When the reaction N-SiH2(NHtBu)* + NH2 → N-SiH(NHtBu)* + NH3 (hydrogen abstraction by a radical; following N-H* + SiH2(NHtBu)2 → N-SiH2(NHtBu)* + tBuNH2; the grafted Si is bonded to one NH of the surface) on NH₂/NH-terminated β-Si₃N₄(0001) (6.0 and 6.0 nm⁻², respectively) (cell area 1.50 nm²) is calculated with HSE06-D3(BJ)//r²SCAN+rVV10 with a CCSD(T) cluster correction (remark: not checked against measurements; no other adsorption site was searched), the E(pre-reaction complex) − E(surface) − E(gas-phase reactant) is -0.22 eV.